Simulation summary

1. BaIn<sub>2</sub>Se<sub>3</sub>Te (C2, monoclinic), -2% biaxial strain in the (100) plane: PBEsol cell volume per atom 31 Å³ per atom
2. HfZrMoRh intermetallic (P4mm, tetragonal), at 9 GPa: r2SCAN lowest q = 0 optical phonon frequency ν<sub>opt</sub> (minus sign if imaginary) 99.58 1/cm
3. BaGe<sub>2</sub>O<sub>6</sub>Pb (Fm-3m, cubic): MACE-MPA-0 (machine-learned potential) cell volume per atom 12 Å³ per atom
4. CeFeGe3 (I4mm), +2% uniaxial strain along [001]: EV93 (remark: doubtful: the average over energy may be far from the value at the Fermi level itself, and can even change the other way) density of states N(E) averaged over approximately E<sub>F</sub> ± 0.2 eV 1.071 states/eV per atom